Compound & Symmetry & Theory & Result \\
\hline
LiBaN & Pnma & the RPA on formation and cohesion (on r2SCAN's orbitals) & atomisation energy per atom within the random phase approximation (RPA) 3.14 eV per atom; ΔEf^RPA -0.476 eV per atom \\
delta-AuSn & P63/mmc & the RPA on formation and cohesion (on r2SCAN's orbitals) & atomisation energy per atom within the random phase approximation (RPA) 3.43 eV per atom \\